Q: What does r2SCAN give for Ta$_{3}$Nb$_{5}$N$_{12}$ [Pm, No. 6]?
A: The mean distance from Ta to its 7 nearest neighbours is 2.146 Å and the mean distance from Nb to its 7 nearest neighbours is 2.194 Å.

Task: estimate the HSE06 result for TaNbSbO$_{7}$F [Amm2, No. 38].
Answer: mean distance from Ta to its 7 nearest neighbours 2.025 Å